Relaxed structures from a DFT study of Si on O's site in HfZrO4 (P21)

They can include metastable forms and reference structures, such as a clean host or a free molecule. Learned potentials proposed many of the starting structures, and made any amorphous part.

A periodic cell (Hf16O63SiZr16, charge +4), relaxed in r2SCAN with forces of up to 0.22 eV/Å left:
96
Lattice="-0.0046 0 10.5321 10.0993 0 5.2652 -0.0023 10.1551 5.266" pbc="T T T"
O 2.654 0.662 1.837
Zr 1.279 2.545 2.462
O 2.976 3.248 3.28
O 0.228 1.244 3.798
O 0.183 6.336 3.774
O 5.272 1.26 3.887
O 0.263 3.785 3.974
O 7.926 0.746 4.576
O 2.7 0.956 4.674
Hf 3.946 2.639 5.076
Hf 1.124 5.049 5.35
Hf 1.074 0.023 5.479
O 7.311 3.404 5.929
O 2.514 8.741 5.934
O 2.289 3.441 5.994
O 4.861 1.254 6.428
O 4.929 6.432 6.39
O 10.029 1.281 6.462
O 4.912 3.847 6.574
O 2.385 6.163 6.765
O 7.324 0.853 7.143
O 7.249 5.87 7.115
O 2.095 0.736 7.232
Zr 1.187 2.543 7.678
Zr 6.221 2.548 7.705
Zr 1.155 7.598 7.751
Zr 6.189 7.628 7.819
Zr 3.85 5.089 7.888
Zr 3.866 0.021 7.997
Zr 8.945 0.036 8.039
Zr 8.906 5.074 7.967
O 2.855 3.297 8.547
O 7.932 3.342 8.593
O 7.828 8.421 8.699
Zr 3.814 10.021 8.691
O 2.773 8.252 8.753
O 5.143 6.274 9.037
O 0.188 1.27 9.109
O 0.149 6.341 9.051
O 5.288 3.759 9.217
O 0.153 3.792 9.286
O 0.094 8.871 9.346
O 2.727 5.723 9.565
O 7.925 0.916 9.722
O 7.882 5.887 9.728
O 5.118 8.754 9.725
O 2.878 0.749 9.913
Hf 3.895 2.653 10.232
Hf 8.951 2.594 10.285
Hf 8.93 7.576 10.307
Hf 3.66 7.298 10.47
Hf 1.019 0.022 10.59
Hf 1.135 5.008 10.64
Hf 6.291 5.015 10.586
Hf 6.306 10.099 10.834
O 2.233 3.324 11.216
O 7.302 3.295 11.213
O 4.948 1.197 11.288
O 2.271 8.531 11.266
O 7.463 8.419 11.392
O 9.857 1.299 11.704
O 4.995 6.294 11.651
O 9.943 6.348 11.695
O 4.899 3.739 11.826
O 9.956 3.825 11.854
O 10.069 8.904 11.933
O 2.397 6.024 12.09
O 7.303 5.749 12.314
O 5.157 8.916 12.348
O 7.22 0.712 12.379
Zr 6.264 2.501 12.934
Zr 1.202 7.627 12.933
Zr 6.418 7.472 13.004
Zr 3.938 5.045 13.178
Zr 8.879 0.024 13.334
Zr 8.933 5.017 13.261
O 7.931 3.218 13.839
O 2.82 8.273 13.875
O 7.639 8.664 14.154
O 5.14 6.453 14.33
O 5.3 3.882 14.502
O 0.158 8.871 14.586
O 2.728 5.681 14.788
O 7.799 5.99 14.889
O 4.712 9.198 15.191
Hf 8.902 2.532 15.627
Hf 3.626 7.275 15.56
Hf 8.907 7.602 15.65
Hf 6.271 5.135 15.919
Hf 6.51 10.033 15.872
Si 3.759 10.031 16.442
O 7.237 8.312 16.615
O 9.934 6.318 16.916
O 9.978 3.79 17.181
O 9.879 8.877 17.209
O 4.821 9.161 17.585

A periodic cell (Hf16O63SiZr16, charge -1, atomic moments summing to 0.7 μB), relaxed in r2SCAN with forces of up to 0.27 eV/Å left:
96
Lattice="-0.0046 0 10.5321 10.0993 0 5.2652 -0.0023 10.1551 5.266" pbc="T T T"
Zr 1.177 2.831 2.432
Si 1.664 0.337 2.541
O 2.911 3.289 3.38
O 0.359 1.28 3.829
O 5.338 1.331 3.94
O 0.175 6.361 3.862
O 0.168 3.85 4.076
O 7.916 0.71 4.545
O 2.856 5.823 4.566
O 3.072 0.701 4.824
Hf 3.907 2.557 5.137
Hf 6.248 0.029 5.471
Hf 1.175 5.11 5.46
O 7.213 3.272 5.942
O 2.111 8.275 5.861
O 2.2 3.281 5.966
O 9.832 1.367 6.398
O 4.846 6.36 6.465
O 4.895 1.317 6.552
O 4.872 3.839 6.677
O 7.228 0.702 7.186
O 2.144 5.764 7.196
O 7.2 5.803 7.17
O 2.128 0.674 7.25
Zr 1.181 2.557 7.715
Zr 6.238 2.554 7.745
Zr 6.209 7.625 7.719
Zr 1.2 7.74 7.704
Zr 3.872 0.024 8.081
Zr 3.849 5.11 8.075
Zr 8.895 5.122 8.058
Zr 4.039 10.12 8.153
O 3.066 8.054 8.549
O 2.909 3.216 8.595
O 7.977 3.243 8.573
O 7.936 8.305 8.565
O 0.14 1.295 9.074
O 0.209 6.38 9.125
O 5.235 1.278 9.171
O 5.277 6.329 9.151
O 0.212 3.834 9.293
O 5.25 3.803 9.336
O 5.303 8.877 9.35
O 0.117 8.867 9.38
O 7.946 0.757 9.804
O 7.894 5.775 9.829
O 2.815 0.737 9.894
O 2.899 5.741 9.881
Hf 8.882 7.607 10.324
Hf 3.862 2.539 10.376
Hf 8.914 2.551 10.357
Hf 3.903 7.592 10.36
Hf 6.237 0.028 10.685
Hf 1.141 5.141 10.656
Hf 6.206 5.079 10.706
Hf 1.249 10.134 10.704
O 2.187 3.313 11.212
O 7.245 3.27 11.206
O 2.191 8.304 11.189
O 7.162 8.297 11.189
O 9.93 1.283 11.679
O 9.9 6.359 11.737
O 4.848 1.282 11.762
O 4.839 6.348 11.757
O 9.697 8.838 11.763
O 4.856 3.818 11.933
O 9.907 3.82 11.921
O 4.844 8.917 11.94
O 7.203 0.731 12.431
O 2.107 5.741 12.475
O 7.195 5.776 12.454
Zr 6.222 2.572 13.002
Zr 1.172 7.631 12.995
Zr 6.224 7.644 12.989
Zr 8.909 0.013 13.282
Zr 3.865 5.112 13.347
Zr 8.938 5.127 13.307
Zr 8.988 10.139 13.272
O 7.939 3.269 13.832
O 2.908 8.314 13.841
O 7.929 8.311 13.848
O 5.233 6.376 14.409
O 0.167 8.882 14.517
O 5.249 3.852 14.583
O 5.24 8.913 14.591
O 7.909 5.805 15.093
Hf 8.897 2.581 15.585
Hf 3.859 7.636 15.625
Hf 8.899 7.625 15.629
Hf 1.053 10.147 15.884
Hf 6.212 5.091 15.959
O 7.248 8.389 16.49
O 9.894 6.405 17
O 9.832 3.917 17.106
O 4.88 8.887 17.161
O 9.938 8.912 17.189

A periodic cell (Hf16O63SiZr16, charge +3, atomic moments summing to 0.6 μB), relaxed in r2SCAN with forces of up to 0.33 eV/Å left:
96
Lattice="-0.0046 0 10.5321 10.0993 0 5.2652 -0.0023 10.1551 5.266" pbc="T T T"
Zr 1.174 2.84 2.39
Si 1.487 0.232 3.137
O 2.909 3.257 3.361
O 0.274 1.298 3.679
O 5.161 1.285 3.889
O 0.16 6.336 3.883
O 0.165 3.825 4.044
O 2.638 0.507 4.394
O 2.843 5.834 4.537
O 7.883 0.76 4.569
Hf 3.909 2.631 5.113
Hf 6.188 0.035 5.431
Hf 1.173 5.071 5.426
O 2.171 3.23 5.939
O 7.215 3.269 5.942
O 2.224 8.373 5.913
O 10.021 1.309 6.435
O 4.782 1.287 6.453
O 4.866 6.35 6.455
O 4.831 3.838 6.621
O 7.14 0.764 7.165
O 2.16 5.76 7.16
O 7.194 5.766 7.169
O 2.203 0.73 7.274
Zr 1.241 7.63 7.642
Zr 1.169 2.604 7.749
Zr 6.2 2.615 7.716
Zr 6.275 7.576 7.715
Zr 8.766 0.005 7.945
Zr 4.086 10.062 7.996
Zr 3.931 0 8.113
Zr 3.867 5.116 8.069
Zr 8.883 5.106 8.066
O 3.031 8.204 8.541
O 2.904 3.25 8.598
O 7.938 3.235 8.595
O 7.944 8.319 8.612
O 0.161 1.28 9.099
O 5.261 1.286 9.146
O 0.197 6.446 9.118
O 5.255 6.362 9.147
O 0.447 9.086 9.247
O 5.247 3.832 9.304
O 0.203 3.857 9.29
O 5.291 8.916 9.288
O 7.98 0.723 9.804
O 2.864 5.825 9.839
O 7.878 5.821 9.821
O 2.852 0.734 9.947
Hf 3.89 7.604 10.349
Hf 3.875 2.557 10.355
Hf 8.895 2.563 10.364
Hf 8.899 7.611 10.367
Hf 1.147 5.148 10.643
Hf 6.268 0.014 10.673
Hf 6.208 5.087 10.693
Hf 1.179 10.062 11.063
O 2.192 3.311 11.192
O 7.246 3.267 11.223
O 2.207 8.285 11.292
O 7.245 8.414 11.25
O 4.832 1.253 11.743
O 9.886 1.275 11.736
O 4.849 6.359 11.743
O 9.923 6.359 11.721
O 4.869 3.805 11.919
O 9.9 3.824 11.911
O 4.865 8.909 11.918
O 9.854 8.883 11.867
O 7.217 5.812 12.433
O 7.169 0.714 12.455
O 2.093 5.674 12.482
Zr 6.231 2.57 13.001
Zr 6.238 7.623 12.979
Zr 1.206 7.534 13.069
Zr 3.88 5.09 13.319
Zr 8.931 5.13 13.303
Zr 8.858 0.015 13.352
O 7.936 3.284 13.866
O 2.915 8.331 13.869
O 8.013 8.347 13.863
O 5.243 6.355 14.385
O 5.25 3.832 14.574
O 0.185 8.883 14.579
O 5.292 8.893 14.574
O 7.917 5.863 15.092
Hf 8.92 2.572 15.599
Hf 3.9 7.598 15.6
Hf 8.928 7.612 15.627
Hf 6.234 5.094 15.935
Hf 1.114 10.112 15.889
O 7.294 8.371 16.49
O 9.902 6.385 16.998
O 9.823 3.888 17.102
O 4.942 8.862 17.141
O 9.917 8.86 17.243
